| crystal | space group | system | method | remark | theoretical bandgap energy [eV] |
|---|---|---|---|---|---|
| NbRuCu | I4mm | (110) surface, 9.1 Å film | PBEsol+DMFT | - | 0.00 |
| TaCrB2 | Pm, No. 6 | - | PBEsol | - | 0.00 |
| (110) TaNb2Al surface | P4/mmm, No. 123 | 11.9 Å thick layer | HSE06 | - | 0.00 |
| Rb2FeH4 | I4/mmm, No. 139 | - | r2SCAN | doubtful | 0.00 |
| NbSe2H | R3m, No. 160 | - | HISS | - | 2.24 |
| NaAg2Cl3 | I4/mmm, No. 139 | - | r2SCAN | - | 1.95 |
| LaY4Se5 | R-3m, No. 166 | - | r2SCAN | - | 0.00 |
| (101) PrFe2Si2 surface | I4/mmm, No. 139 | 3.6 Å thick layer | r2SCAN | - | 0.00 |